Simulation summary

r2SCAN-D4//ωB97X-D3(BJ) gives the gas-phase oxidative addition of PH3 to Ni(CO)3 to form NiH(PH2)(CO)3 (remark: the same calculation in ωB97M-V missed its lab check on activation energies; a far lower saddle may exist) an enthalpy of the singlet transition state for step 2 of 2 relative to the separated reactants at 298 K of 91.4 kJ/mol.
PW6B95-D3(BJ)//ωB97X-D3(BJ) predicts that the gas-phase protolysis SiHCl(NH2)2 + NH3 → SiH(NH2)3 + HCl (remark: the same calculation in ωB97M-V missed its lab check on activation energies) has an enthalpy of the singlet transition state for step 1 of 2 relative to the separated reactants at 298 K of 20.1 kJ/mol.
r2SCAN-D4//ωB97X-D3(BJ) gives the gas-phase ligand exchange Ir(EtCp)(CO)2 + AlH3 → IrH(CO)2 + AlH2(EtCp) (remark: not checked against measurements; one step's saddle wasn't found in DFT) an enthalpy of the singlet transition state for step 1 of 2 relative to the separated reactants at 298 K of 16.7 kJ/mol.
PBE0-D3(BJ)//ωB97X-D3(BJ) gives the gas-phase formation of MoO2(CH3)Br and In(CH3)2Br from MoO2Br2 and In(CH3)3 via ligand exchange (remark: not checked against measurements; DFT didn't confirm the whole path; part of the path wasn't followed, so the barrier may be higher) an enthalpy of the singlet transition state relative to the separated reactants at 298 K of -10.9 kJ/mol.
PW6B95-D3(BJ)//ωB97X-D3(BJ) gives the gas-phase silylation Rh(hfac)(CO)2 + SiHCl3 → Rh(SiCl3)(CO)2 + Hhfac (Hhfac: hexafluoroacetylacetone (enol), hfac: hexafluoroacetylacetonate) (remark: not checked against measurements) an enthalpy of the singlet transition state for step 1 of 2 relative to the separated reactants at 298 K of 61.7 kJ/mol.
PBE0-D3(BJ)//ωB97X-D3(BJ) gives the gas-phase formation of MoClI3 and BCl2I from MoI4 and BCl3 via ligand exchange (remark: not checked against measurements) a H(TS) − H(separated reactants) at 298 K for triplet step 2 of 2 of 31.3 kJ/mol.